the gas-phase reaction SiMe3(nBu) → SiMe3 + nBu by ωB97M-V//PBE0-D3(BJ) → bond dissociation enthalpy at 298 K 379.3 kJ/mol, ΔG<sub>rxn</sub> at 298 K and 1 bar 321 kJ/mol, ΔG<sub>rxn</sub> at 500 K and 1 bar 280 kJ/mol, ΔG<sub>rxn</sub> at 700 K and 1 bar 239 kJ/mol
GaN, substitutional Ba impurity at the Ga site, -1 charge state, 1 × 10²⁰ defects per cm³, excluding scattering by free carriers, isotropic average by HSE06 (partly with r2SCAN force constants) + T-matrix and Boltzmann transport (remark: the same calculation in r2SCAN missed its lab check on dopants that give free carriers; the defect's scattering is probably a little low; from a small supercell, whose images affect the defect strongly) → drop in κ<sub>lat</sub> at room temperature 65 %, added lattice thermal resistivity Δ(1/κ<sub>L</sub>) at room temperature 7.9 m K/kW
gas-phase dissociation i-C3F7I⁺ → CF3CFI + CF3⁺, parent molecule: heptafluoro-2-iodopropane by ωB97M-V//ωB97X-D3(BJ) (remark: not checked against measurements) → ΔE<sub>diss</sub>(0 K) 2.54 eV
a-InGaZnO (In:Ga:Zn = 1:1:4), Zn atom (bonded to 4 O; 3.50 Å from the defect) at an O vacancy holding one H (charge -1; as H on metal; the missing O was bonded to 1 In and 2 Zn; nearest metals Zn at 1.9 Å, Zn at 1.9 Å, In at 2.5 Å, Zn at 3.0 Å and Ga at 3.1 Å) by HSE06 on r2SCAN geometries (remark: such values missed their lab check; a learned potential made the glass; metals trap two of the electrons, and in HSE06 such forms are almost never as stable as charge +1; includes a lasting rearrangement of the glass) → zinc-67 quadrupolar coupling C_Q 23.5 MHz
gaseous dmbd, 10 Pa in 100 Pa of N2, dmbd: 2,3-dimethylbutadiene by unimolecular rate theory on PBE0-D3(BJ) (remark: the same calculation in ωB97M-V missed its lab check on main-group rates; faster routes may be missing) → lg(k<sub>upper</sub> / s⁻¹) at 100 °C, one-step unimolecular decomposition, sum over channels -31.6, lg(k<sub>upper</sub> / s⁻¹) at 200 °C, one-step unimolecular decomposition, sum over channels -20.7, lg(k<sub>upper</sub> / s⁻¹) at 300 °C, one-step unimolecular decomposition, sum over channels -13.5, lg(k<sub>upper</sub> / s⁻¹) at 400 °C, one-step unimolecular decomposition, sum over channels -8.5, temperature at which the upper bound on the total single-step unimolecular decomposition rate constant reaches 0.01 s⁻¹ 600 °C
indium zinc oxide (amorphous, 1 In per 3 Zn), O atom (bonded to 1 In and 3 Zn; 3.07 Å from the defect) at an O vacancy (charge 0; the missing O was bonded to 4 Zn; nearest metals Zn at 1.5 Å, Zn at 1.9 Å, Zn at 2.2 Å, Zn at 2.3 Å and Zn at 3.3 Å) by r2SCAN (remark: such values missed their lab check; a learned potential made the glass; includes a lasting rearrangement of the glass) → ¹⁷O QCC (C_Q) -0.90 MHz, EFG tensor asymmetry 0.26
hydrolysis of the B–F bond in [B(OH)<sub>2</sub>F–F]⁻ by H2O in aqueous solution, 3 further explicit waters, in pure water, dissociative path by ωB97M-V/SMD//B3LYP-D4 (remark: this method missed its lab check) → free energy of the pre-reaction complex with respect to the isolated reactants at 25 °C 12.2 kJ/mol, Gibbs energy of the first transition state relative to the separated reactants (B-F breaks, 25 °C) 57.2 kJ/mol, ΔG(intermediate) vs. separated reactants (bond broken, site left vacant, 25 °C) 26.8 kJ/mol, Gibbs energy of the B–O bond-forming transition state (TS2) at 25 °C measured from the reactants at infinite separation 58.0 kJ/mol, G(product complex) − G(separated reactants) at 25 °C 35.4 kJ/mol
(112) twin boundary of NiSi with the MnP structure by r2SCAN → minimum Ni-Ni internuclear distance 2.59 angstrom, min. Ni-Si interatomic distance, d<sub>min</sub> 2.20 angstrom, minimum Si-Si internuclear distance 2.49 angstrom
InGaZnO<sub>4</sub> (amorphous, low density, 4.75 g/cm³), O atom (bonded to 1 In and 3 Zn; 3.27 Å from the defect) at interstitial H (charge +1; as a hydroxyl; nearest metals In at 2.5 Å, In at 2.6 Å, In at 2.7 Å, Zn at 2.9 Å and Ga at 3.2 Å) by HSE06 on r2SCAN geometries (remark: such values missed their lab check; a learned potential made the glass) → ¹⁷O QCC (C_Q) 3.22 MHz
a-InGaZnO (In:Ga:Zn = 5:1:6), Zn atom (bonded to 4 O at 1.97 to 2.00 Å), sample 3, generated by quenching, no defect introduced by r2SCAN with semicore states (remark: such values missed their lab check; a learned potential made the glass) → zinc-67 quadrupolar coupling C_Q 11.6 MHz
P6₃mc phase of GaN with 1.39% of its nitrogen atoms replaced by oxygen (6.1×10²⁰ cm⁻³), neutral dopants in a periodic supercell, undoped r2SCAN lattice parameters, without SOC by r2SCAN (remark: the same calculation in HSE06 missed its lab check) → E<sub>F</sub> relative to the VB edge 3.207 eV, optical band gap widening 1.002 eV, m*<sub>opt</sub> (electrons) 0.378 m_e, intraband plasma frequency 1.49 eV
CHCOH_ads on ruthenium (10-15) by optB88-vdW//rev-vdW-DF2 (remark: the same calculation in rev-vdW-DF2 missed its lab check) → adsorption energy ΔE<sub>ads</sub> (exothermic negative) -3.65 eV, energy of formation from CH<sub>4</sub>(g), H<sub>2</sub>O(g) and H<sub>2</sub>(g) 1.78 eV